DFT results

Compound & Symmetry & System & Method & Cell volume per atom [Å^3/atom] \\
\hline
Hf₁₆Ti₁₆C₃₂F & R3m, No. 160 & NM calculation & DFT (r2SCAN) & 11.3 \\
LuWO₄ & P2/c, No. 13 & - & r²SCAN+U+rVV10 & 11.7 \\
Ba₂Ta₂O₇ & Cmcm, No. 63 & - & r²SCAN+rVV10 & 14.5 \\
Pd₄Cu₃Sb & P4/mmm, No. 123 & - & r²SCAN+rVV10 & 14.2 \\
Cu₂CdSiTeS₃ & Cm, No. 8 & - & hybrid DFT (HSE06) & 21.4 \\
La2GaSb4 & P-4m2 & - & r²SCAN+rVV10 & 29.0 \\
Li₁₂Cd₆In & R3̄, No. 148 & - & DFT (r2SCAN) & 18.5 \\
GaSe₂ & P1̄, No. 2 & - & r²SCAN+D4 & 25.9 \\